At the HSE06 level, a gallium–phosphorus divacancy (V_Ga–V_P) in GaP (gallium monophosphide) (charge +2, spin 1, about Cs symmetry, nucleus: P with 4 Ga at 2.36 to 2.37 Å, 3.87 Å from the atom with the most spin) shows a Voronoi atomic spin population ρ of 0.037 electrons, a s-orbital spin population in the atom's PAW sphere of 0.002 electrons and a p-orbital spin population in the atom's PAW sphere of 0.023 electrons.

At the PBEsol on HSE06 geometries level, the complex formed by F replacing C and a Si vacancy (F_C–V_Si) in 4H-carborundum (P6₃mc, hexagonal) (4H polytype, charge +2, spin 3/2, on the hexagonal site of Si and the quasi-cubic site of C, about Cs symmetry, nucleus: Si with 4 C at 1.85 to 1.90 Å, 1.85 Å from the atom with the most spin, mean of 2 alike, the higher in isotropic coupling's size of 2 such) (remark: a state with opposed spins is lower; not HSE06's ground state) shows a Voronoi atomic spin population ρ of 0.015 electrons.

At the r2SCAN on HSE06 geometries level, the complex formed by N replacing O and the H interstitial (N_O–Hᵢ) in monoclinic zirconium(IV) oxide (charge -1, spin 1/2, on the O site with 3 Zr at a mean 2.09 Å, about C1 symmetry, nucleus: Zr with 6 O at 2.13 to 2.28 Å, 1 N at 2.17 Å and 1 H at 2.41 Å, with the most spin) (remark: this charge is never the stable one) shows a Voronoi atomic spin population ρ of 0.256 electrons.

According to HSE06, a Si vacancy (V_Si) in HfSiO₄ (hafnium(IV) silicate) (I4₁/amd, tetragonal) (charge -1, spin 1/2, about C1 symmetry, nucleus: Hf with 8 O at 1.95 to 2.36 Å, 4.26 Å from the atom with the most spin) has a Voronoi atomic spin population ρ of 0.002 electrons and an atomic d spin population ρd (PAW sphere) of 0.002 electrons.

According to r2SCAN on HSE06 geometries, interstitial Os in diamond cubic Si (Fd-3m) (charge 0, spin 1, about Td symmetry, nucleus: Si with 4 Si at 2.32 to 2.39 Å and 1 Os at 2.45 Å, 2.45 Å from the atom with the most spin, mean of 4 alike) has a Voronoi atomic spin population ρ of 0.158 electrons.

According to DD-PBE0 on HSE06 geometries, Ge on N's site in wurtzite AlN (P63mc) (charge 0, spin 1/2, about C1 symmetry, nucleus: Al with 4 N at 1.87 to 1.90 Å, 4.83 Å from the atom with the most spin) has a Voronoi atomic spin population ρ of 0.006 electrons.

According to r2SCAN on HSE06 geometries, Al on Hf's site in HfO2 (Pca21) (charge +1, spin 1, about C1 symmetry, nucleus: O with 1 Al at 1.94 Å and 3 Hf at 2.14 to 2.39 Å, 2.68 Å from the atom with the most spin) (remark: a lower, rearranged state exists; the electron may be partly the host's own) has a Voronoi atomic spin population ρ of 0.051 electrons.

At the PBEsol on HSE06 geometries level, the complex formed by N replacing O and the Cu interstitial (N_O–Cuᵢ) in α-quartz silicon(IV) oxide (charge -1, spin 1/2, about C1 symmetry, nucleus: Si with 4 O at 1.65 to 1.74 Å and 1 Cu at 2.31 Å, 2.31 Å from the atom with the most spin) (remark: this charge is never the stable one) shows a Voronoi atomic spin population ρ of 0.204 electrons.

According to DD-PBE0 on HSE06 geometries, As on Si's site in β-Si3N4 (P63/m) (charge -2, spin 1/2, about C1 symmetry, nucleus: As with 2 N at 1.88 to 1.91 Å, part of the defect and with the most spin) (remark: this charge is never the stable one) has a Voronoi atomic spin population ρ of 0.566 electrons.

At the r2SCAN on HSE06 geometries level, an Al substitutional (Al_C) in C (carbon) (Fd3̄m, cubic) (charge 0, spin 1/2, about C3v symmetry, nucleus: C with 4 C at 1.53 to 1.54 Å, 3.72 Å from the atom with the most spin, mean of 3 alike) shows a Voronoi atomic spin population ρ of 0.009 electrons.

At the HSE06 level, a vacancy of N next to interstitial H in Si2N2O (Cmc21) (charge -1, spin 1/2, about C1 symmetry, nucleus: Si with 1 O at 1.65 Å, 2 N at 1.75 to 1.77 Å and 1 Si at 2.52 Å, 3.11 Å from the atom with the most spin) (remark: this charge is never the stable one) shows a Voronoi atomic spin population ρ of 0.145 electrons, a s-orbital spin population in the atom's PAW sphere of 0.040 electrons, a p-orbital spin population in the atom's PAW sphere of 0.051 electrons and an atomic d spin population ρd (PAW sphere) of 0.003 electrons.

At the DD-PBE0 on HSE06 geometries level, the complex formed by P replacing Ge and a Si vacancy (P_Ge–V_Si) in zinc blende Si₀.₅Ge₀.₅ (F4̄3m, cubic) (an ordered alloy, charge 0, spin 1/2, about Cs symmetry, nucleus: P with 3 Si at 2.30 Å, part of the defect, 3.86 Å from the atom with the most spin) shows a Voronoi atomic spin population ρ of 0.010 electrons.

At the HSE06 level, Fe on Ti's site in rutile TiO2 (P42/mnm) (charge -2, spin 2, about D2h symmetry, nucleus: Fe with 6 O at 2.04 to 2.10 Å, part of the defect and with the most spin) shows a Voronoi atomic spin population ρ of 3.704 electrons, a s-orbital spin population in the atom's PAW sphere of 0.014 electrons, a p-orbital spin population in the atom's PAW sphere of 0.016 electrons and an atomic d spin population ρd (PAW sphere) of 3.653 electrons.

According to r2SCAN on HSE06 geometries, N replacing O (N_O) in cubic yttrium sesquioxide (charge +2, spin 1/2, about C1 symmetry, nucleus: Y with 5 O at 2.17 to 2.28 Å and 1 N at 2.55 Å, 2.55 Å from the atom with the most spin, mean of 2 alike) has a Voronoi atomic spin population ρ of 0.017 electrons.

At the r2SCAN on HSE06 geometries level, a vacancy of O next to interstitial H in HfZrO4 (Pc) (polar orthorhombic phase, Hf and Zr in alternate (001) planes, charge -2, spin 1/2, on the O site with 1 Hf and 2 Zr at a mean 2.11 Å, about C1 symmetry, nucleus: Hf with 1 H at 2.02 Å and 6 O at 2.03 to 2.19 Å, 3.7 Å from the atom with the most spin) shows a Voronoi atomic spin population ρ of 0.016 electrons.